Simulation summary

Compound	System	Method	Remark	Gibbs energy of the reactant complex relative to the separated reactants (25 °C) [kJ/mol]	Gibbs energy of the transition state relative to the separated reactants (Ge-O forms, Ge-H breaks and H transfer, 25 °C) [kJ/mol]	Gibbs energy of the product complex relative to the separated reactants (25 °C) [kJ/mol]
aqueous cleavage of the Ge-H bond of GeH(GeH3)2-H (a cluster model of germanium) by water (helped by HF)	microsolvated by 3 additional H2O, c(etchant) = 1 mol/L, direct path without an adduct	ωB97M-V/SMD//B3LYP-D4	this method missed its lab check	25.6	152.4	21.4